Calculated properties

Formula; Case; Functional; Density of states within about 0.2 eV of the Fermi level [states/eV per atom]
L11 NiCu(101̄0) surface; t_film = 6.4 Å; LDA; 1.235